First-principles data

optPBE-vdW predicts that Hf2WTiO8 (C222) has a total magnetic moment per atom of 0.13 μ_B/atom.

vdW-DF-cx predicts that Fe4Ir2GaSn (P-4m2) has a total magnetic moment per atom of 1.29 μ_B/atom.

PBEsol gives monoclinic CaMg5Se6 (C2/m) ((100)-plane biaxial strain: +1.6%) a V/N of 21.5 Å³ per atom.

r2SCAN+rVV10 predicts that cubic NaLi3Nb4O12 (Im-3m) has a ΔE_f of -2.72 eV/atom.

vdW-DF predicts that trigonal PtSSe (P3m1) has a calculated E_gap of 0.23 eV.

HSE06 gives rhombohedral Ag3GeF7 (R3m) (-1.5% uniaxial strain parallel to [11-20]) a calculated E_g^dir of 2.719 eV.

PBEsol predicts that tetragonal LaPO4 (I4_1/a) (remark: doubtful: two programs disagree under PBEsol) has a CBM effective mass of 5.42 mₑ.

PBEsol gives SrZn5Te6 (C2/m) a ΔE_f of -0.36 eV/atom.

HSE06 gives monoclinic In5GaAl2N2P6 (Cm) (+2% strain along the [001] axis, no transverse cell relaxation) a calculated E_gap of 0.00 eV.

PBEsol predicts that monoclinic CsAsH (C2/m) has a ΔE_f of -0.31 eV/atom.

r2SCAN predicts that cubic SnP2 (Pa-3) has a V/N of 21.1 Å³ per atom.

PBEsol gives triclinic Ir8Te5S7 (P1) ((001)-plane biaxial strain: -1.2%) a reflectance (589 nm) of 49.50 %, a n at 589 nm of 4.291, an imaginary part of the refractive index at 589 nm of 2.448, a n at 193 nm of 1.841 and an imaginary part of the refractive index at 193 nm of 2.109.

HSE06 gives orthorhombic CaTl2Bi2 (Cmcm) (remark: doubtful) an electronic DOS in a window of about ±0.2 eV centered on the Fermi energy of 0.407 states/eV per atom.

PET-OMat-S (machine-learned potential) predicts that tetragonal AlNb2Mo (P4/mmm) has a V/N of 17.0 Å³ per atom.

PBEsol+DMFT gives orthorhombic BaCu2O3 (Cmmm) ((001)-plane biaxial strain: +0.5%) a largest long-lived d-shell local moment in the paramagnetic state of 0.797 μB and a largest unscreened (instantaneous) d-shell local moment of 0.923 μB.

HSE06 gives orthorhombic Mg3MoN4 (Pmn2_1) (under biaxial strain of +1.5% in the (010) plane, other dimensions fixed) a calculated E_g^dir of 4.362 eV, an energy relative to the unstrained structure of 4.781 meV per atom and an average in-plane stress (σ_xx + σ_yy)/2 (tensile > 0) of 4.110 GPa.

LDA predicts that orthorhombic Ba4SbI5 (Immm) has a calculated E_g^dir of 1.603 eV.

MACE-MPA-0 (machine-learned potential) gives Ca2PdAu3Cd2 (P3m1) a Voigt–Reuss–Hill shear modulus of 21.46 GPa, a Hill Young's modulus E_H of 57.43 GPa, a single-crystal elastic constant C11 of 93.72 GPa, a single-crystal elastic constant C12 of 56.57 GPa, a single-crystal elastic constant C13 of 35.40 GPa and a single-crystal elastic constant C33 of 93.39 GPa.

r2SCAN gives orthorhombic SrLi2Pd (Cmcm) (at the lattice parameters of SrMg2Pd) a nearest-neighbor distance averaged over all atoms of 2.861 Å and an average distance from the Li site to its 6 nearest neighbors of 2.841 Å.

PBEsol gives PbSi3 (Pmmn) an electronic DOS in a window of about ±0.2 eV centered on the Fermi energy of 0.056 states/eV per atom.

MACE-MPA-0 (machine-learned potential) predicts that Ba8LaYSe10 (P4) (remark: without LO-TO splitting) has a highest optical phonon frequency at Γ of 138 cm⁻¹.

CHGNet 0.3.0 (machine-learned potential) gives A15 Ta3Sn ((110)-plane biaxial strain: -2%) an energy relative to the unstrained structure of 7.828 meV per atom and an average in-plane stress (σ_xx + σ_yy)/2 (tensile > 0) of -3.574 GPa.

r2SCAN gives monoclinic Pb7SnS6Se2 (C2/m) ((100)-plane biaxial strain: -1%) a V/N of 26.8 Å³ per atom.

r2SCAN predicts that tetragonal Ag5Mn2Sb (I4/mmm) (at the lattice parameters of Pd5Mn2Sb) has a total magnetic moment per atom of 0.00 μ_B/atom.